First-principles data

With r2SCAN-D4//ωB97X-D3(BJ), we obtain for I-atom loss on electron ionization of gaseous RhI(CO)<sub>3</sub> (products: Rh(CO)<sub>3</sub>⁺ + I + 2 e⁻) (remark: not checked against measurements) a reaction threshold energy from thermochemistry at 0 K of 10.42 eV.
Calculations on the reaction SnH<sub>2</sub>I(g) + e⁻ → SnHI(g) + H⁻(g) with r2SCAN-D4//ωB97X-D3(BJ) (remark: not checked against measurements) yield a reaction threshold energy from thermochemistry at 0 K of 1.03 eV.